Calculated properties

According to WC, hexagonal close-packed lutetium (11-20) (6.9 Å thick film) (remark: doubtful: it includes the strain energy of another functional's geometry) has a surface energy σ of 1.39 J m⁻².
At the vdW-DF-C09 level, orthorhombic zirconium ruthenium phosphide (010) (5.8 Å thick film) shows an electron work function of 3.92 eV.